Simulation summary

- rhombohedral Ca2Pd3O8 (calcium palladium oxide) (space group No. 166): r2SCAN conduction-band effective mass 1.70 m0